- the reaction Ir(acac)(CO)2* → Ir(CO)2* + acac* on Ir(211) precovered with 1.6 acac per nm², 1.82 nm² cell, acac: acetylacetonate: harmonic transition-state theory on RPBE//rev-vdW-DF2 (remark: the layer has a lower arrangement that the search missed; the barrier may be too high, as the path starts above the reactants' lowest state; the layer rearranges into a higher form than its reference, and a lower one may exist; the search may have missed a lower arrangement of the layer; may be too fast, as any rise to the separated fragments isn't counted) log10 of the reaction probability per collision from the gas (300 °C, if the layer doesn't block it) -7.5
- RuCl2(CO)3* → RuCl2(CO)2* + CO* on CH3-precovered Ru(0001) (3.9 CH3/nm²), 1.02 nm² cell: harmonic transition-state theory on r²SCAN+rVV10//rev-vdW-DF2 (remark: the same calculation in rev-vdW-DF2 missed its lab check on clean surfaces' barriers; may be too fast, as any rise to the separated fragments isn't counted) log10 of the reaction probability per collision from the gas (300 °C, if the layer doesn't block it) 0.0
- MoOCl4* dissociation to MoCl4* + O* on B/Mo(321) with 16.2 B atoms/nm², 1.11 nm² cell: harmonic transition-state theory on r²SCAN+rVV10//rev-vdW-DF2 (remark: the same calculation in rev-vdW-DF2 missed its lab check on clean surfaces' barriers; the search may have missed a lower arrangement of the layer; the barrier may be far too high, as the top wasn't joined to the reactant; no saddle, as the path falls straight to the products; may be too fast, as any rise to the separated fragments isn't counted) log10 of the reaction probability per collision from the gas (300 °C) 0.0
- SiCl4* → SiCl3* + Cl* step on IrSi(011) with Si termination, axes b < a < c, and 19.1 Ir per nm² preadsorbed, 1.57 nm² cell: harmonic transition-state theory on rev-vdW-DF2 (remark: this method missed its lab check on clean surfaces' barriers; may be too fast, as any rise to the separated fragments isn't counted) log10 of the reaction probability per collision from the gas (300 °C) -0.5